Compound & Symmetry & Case & Method & Result \\
\hline
orthorhombic TiRh₂ & Cmmm, orthorhombic & under biaxial strain of +1% in the (001) plane & BEEF-vdW & density of states within about 0.2 eV of the Fermi level 0.739 states/eV per atom; energy relative to the unstrained cell 2.345 meV/atom; mean in-plane stress, positive in tension 2.709 GPa \\
orthorhombic V₂Fe & Fmmm, orthorhombic & - & PBEsol+SOC & density of states within about 0.2 eV of the Fermi level 0.995 states/eV per atom; largest spin moment on one atom 1.498 μB; largest orbital moment on one atom, in size 0.029 μB \\
Nb2CuCS2 & P3m1 & -1% biaxial strain in the (11-20) plane & r²SCAN+SOC & density of states within about 0.2 eV of the Fermi level 0.242 states/eV per atom; energy relative to the unstrained cell 3.008 meV/atom; mean in-plane stress, positive in tension -3.309 GPa \\
tetragonal InMg & P4/mmm, tetragonal & - & HISS & density of states within about 0.2 eV of the Fermi level 0.310 states/eV per atom \\
cubic ScCdNi₄ & F-43m, cubic & uniaxially strained by -1% along [001] & r2SCAN meta-GGA & density of states within about 0.2 eV of the Fermi level 0.621 states/eV per atom; energy relative to the unstrained cell 0.704 meV/atom; uniaxial stress, positive in tension -1.732 GPa \\
AgGeP & R3m & on the lattice of NaGeP & WC & density of states within about 0.2 eV of the Fermi level 0.323 states/eV per atom; mean Fermi velocity 5.673 10⁵ m/s \\
rhombohedral iridium & R-3m, rhombohedral & - & vdW-DF-C09 & density of states within about 0.2 eV of the Fermi level 1.080 states/eV per atom; mean Fermi velocity 5.349 10⁵ m/s \\
Ti2MoNi & Fm-3m & on the lattice of Ti2MoAl & DFT-LDA & density of states within about 0.2 eV of the Fermi level 0.578 states/eV per atom; mean Fermi velocity 3.199 10⁵ m/s; largest spin moment on one atom 0.000 μB \\
rhombohedral Mg₂InN & R-3m, rhombohedral & - & GGA-PBEsol & density of states within about 0.2 eV of the Fermi level 0.282 states/eV per atom; mean Fermi velocity 5.549 10⁵ m/s; Drude plasma energy (mean over directions) 5.031 eV; Drude plasma energy (in the basal plane) 5.963 eV; resistivity times mean free path, ρλ (mean over directions) 17.96 10⁻¹⁶ Ω m²; resistivity times mean free path, ρλ (in the basal plane) 13.70 10⁻¹⁶ Ω m² \\
3R-niobium diselenide & - & - & optPBE-vdW & density of states within about 0.2 eV of the Fermi level 0.986 states/eV per atom; mean Fermi velocity 2.167 10⁵ m/s \\
Ta3Si & I4/mmm & - & N12 & density of states within about 0.2 eV of the Fermi level 0.970 states/eV per atom \\
AgCu3Pt2 & P3m1 & - & GGA-PBEsol & density of states within about 0.2 eV of the Fermi level 0.360 states/eV per atom; shear modulus (Hill average) 71.30 GPa; Young's modulus (Hill average) 190.8 GPa; elastic constant C11 344.9 GPa; elastic constant C12 147.3 GPa; elastic constant C13 121.3 GPa \\
Sn3Ge2 & Imm2 & at 2 GPa & BEEF-vdW & density of states within about 0.2 eV of the Fermi level 0.108 states/eV per atom \\
trigonal ordered TaW₀.₅Mo₀.₅C₂ & P3m1, trigonal & - & MS-PBEl & density of states within about 0.2 eV of the Fermi level 0.605 states/eV per atom \\
trigonal NiAu₃In₂ & P-3m1, trigonal & - & HISS & density of states within about 0.2 eV of the Fermi level 0.236 states/eV per atom \\
monoclinic TaNbWSi₆ & P2, monoclinic & - & r²SCAN+SOC & density of states within about 0.2 eV of the Fermi level 0.263 states/eV per atom \\